With r2SCAN+rVV10, we obtain for a freestanding corundum-type Al$_2$O$_3$ (α phase, R-3c) nanosheet with (01-12) faces and a thickness of 8 cation layers (planes indexed in a 4.8 Å × 4.8 Å × 13.0 Å cell, 3 O → 2 N exchanges at a coverage of 1 per 24 Å² cell on each face) (remark: not checked against measurements) an average bond length of 4-fold coordinated surface N of 1.95 angstrom, a mean Bader charge of 4-coordinate nitrogen at the surface of -2.34 e, an average bond length of 2-fold coordinated surface O of 1.78 angstrom, a mean Bader charge of 2-coordinate oxygen at the surface of -1.64 e, an average bond length of 4-fold coordinated surface O of 1.86 angstrom and a mean Bader charge of 4-coordinate oxygen at the surface of -1.72 e.